DFT results

In the lab, NbSe2 (P63/mmc) shows a = 3.44, c = 25.24 Å (4H, phase reported at Nb excess x 0.05-0.17). We ran rVV10 on NbSe2 (P63/mmc) and found that its lattice constant a is 3.514 Å and its c-axis lattice parameter is 25.25 Å.
When the Se_Te defect in 2H-MoTe₂ (No. 194) (25% Se-doped) is calculated with r²SCAN+rVV10, the lattice constant a is 3.481 Å, the c-axis lattice parameter is 13.90 Å, the avg. dopant–NN distance (3 neighbors) is 2.559 Å and the relative variation of the volume per atom is -5.306 %.
We ran PBEsol on the Mn_Ru defect (site 1 of 2) in tetragonal Ru-Co-Ni-Al compound Ru₂CoNiAl₄ (No. 123) (1-in-8 replacement) and found that its lattice constant a is 4.120 Å, its c-axis lattice parameter is 5.798 Å, its avg. dopant–NN distance (8 neighbors) is 2.536 Å and its relative variation of the volume per atom is -0.313 %.
When the Sn_Sb defect (next to 3 Hf and 2 Mo) in monoclinic hafnium molybdenum antimonide HfMoSb₄ (No. 8) (1-in-32 replacement) is calculated with r²SCAN, the lattice constant a is 10.32 Å, the unit-cell edge length b is 3.655 Å, the c-axis lattice parameter is 8.460 Å, the avg. dopant–NN distance (5 neighbors) is 2.979 Å and the relative variation of the volume per atom is -0.068 %.
We ran r²SCAN+D3(BJ) on monoclinic TaHfS₂Se₂ (No. 10) and found that its lattice constant a is 6.093 Å, its unit-cell edge length b is 3.532 Å, its c-axis lattice parameter is 6.147 Å, its ρ is 7.300 g/cm³, its avg. NN distance r_NN is 2.527 Å and its average distance between S and its 3 nearest neighbours is 2.499 Å.
We ran PBEsol on H substituting for O (site 1 of 2) in 9R-BaRuO3 (R-3m) (1 in 18) and found that its lattice constant a is 5.693 Å, its c-axis lattice parameter is 21.39 Å, its avg. dopant–NN distance (2 neighbors) is 1.829 Å and its relative variation of the volume per atom is -0.929 %.
We ran r²SCAN on rhombohedral calcium indium lead chloride CaIn₂PbCl₆ (No. 146) and found that its lattice constant a is 7.704 Å and its c-axis lattice parameter is 18.61 Å.
When U2OsAl3 (P63/mmc) is measured, a = 5.38, c = 8.482 Å (MgZn2 type) and the density is 11.65 g/cm³ (MgZn2 type (C14), X-ray density). When U2OsAl3 (P63/mmc) is calculated with PBEsol, the lattice constant a is 5.238 Å, the c-axis lattice parameter is 8.868 Å, the ρ is 11.78 g/cm³, the avg. NN distance r_NN is 2.770 Å and the average distance between Os and its 6 nearest neighbours is 2.681 Å.